DFT results

Formula & Symmetry & Method & Remark & ΔE$_f$ [eV per atom] & observed \\
\hline
LaZn$_2$Al$_2$ & P4/mmm & MACE-MPA-0 (machine-learned potential) & - & -0.41 & - \\
MgPd$_5$As & P4/mmm & AM05 & - & -0.47 & - \\
KRbLaYTe4 & P2/m & vdW-DF-cx & - & -1.51 & - \\
HfRhPdCu & Pmmm & PBEsol & - & -0.69 & - \\
BiGaO$_6$W & P312 & r²SCAN+D3(BJ) & - & -1.98 & - \\
SnHg$_6$S$_3$Te$_4$ & Cm & PBEsol & - & -0.10 & - \\
LaNiAl & P-62m & WC & doubtful: it includes the strain energy of another functional's geometry & -0.50 & - \\
NaSi & P3m1 & PET-MAD-S 1.6 (machine-learned potential) & doubtful: it includes the strain energy of another functional's geometry & 0.01 & - \\
Pt2CuAl & P4/mmm & optB88-vdW & - & -0.69 & - \\
In$_2$GaAl$_3$P$_6$ & C222 & r2SCAN & - & -0.57 & - \\
La$_3$BiS$_3$ & C2/m & HSE06 & - & -2.05 & - \\
Ti$_2$S$_4$Br$_3$Cl & P1 & SevenNet-0+D3(BJ) (machine-learned potential) & - & -1.22 & - \\
Y$_2$ZnSnN$_4$ & Pm & MACE-MPA-0+D3(BJ) (machine-learned potential) & - & -0.79 & - \\
BaAuZnIn & R3m & vdW-DF3-opt2 & doubtful: it includes the strain energy of another functional's geometry & -0.42 & - \\
TaWN$_2$ & Pmn2$_1$ & LAK & doubtful: it includes the strain energy of another functional's geometry & -0.43 & - \\
chalcopyrite CuGaSe$_2$ & - & r2SCAN & - & -0.58 & formation enthalpy -316.6 kJ/mol \\
Mg$_2$LaPd$_2$ & I4/mmm & PET-OMat-S (machine-learned potential) & - & -0.66 & - \\
ScHfSn & P4/nmm & PBEsol & - & -0.55 & - \\
Br$_2$Cl$_2$Pt & P2/m & optB88-vdW & - & -0.60 & - \\
Ba$_2$Zn$_4$Bi$_3$P & C222 & r²SCAN+SOC & doubtful: it includes the strain energy of another functional's geometry & -0.44 & - \\
WMo$_3$S$_6$Te$_2$ & P3m1 & r²SCAN+rVV10 & - & -0.78 & - \\
PbHg$_2$ZnSe$_4$ & Pm & SCAN & doubtful: it includes the strain energy of another functional's geometry & -0.34 & - \\
Na$_2$AgNbO$_4$ & I-42m & RPA@r²SCAN & - & -1.97 & - \\
Be$_2$HgZnTe$_4$ & P3m1 & r²SCAN+D4 & doubtful: it includes the strain energy of another functional's geometry & -0.35 & - \\
Zr$_2$TaNb$_5$Se$_{12}$ & P1 & vdW-DF-C09 & doubtful: it includes the strain energy of another functional's geometry & -0.89 & - \\
Pb$_2$Zn$_2$Se$_3$Te & C2 & vdW-DF & - & -0.53 & - \\
InGaAl2P4 & P-42m & r2SCAN & - & -0.58 & - \\
Cu2CdSiS2Te2 & C2 & LDA & - & -0.35 & - \\
Ga$_4$PAsSb$_2$ & Amm2 & r2SCAN & - & -0.30 & - \\
NbPd$_3$Zn$_2$ & P4/mmm & r2SCAN & - & -0.51 & - \\
Si$_3$GeS$_4$Se$_4$ & P1 & PET-OMAD-S+D3(BJ) (machine-learned potential) & - & -0.50 & - \\
BaAl$_4$Ge$_2$Si & P4/mmm & SG4 & doubtful: it includes the strain energy of another functional's geometry & -0.20 & - \\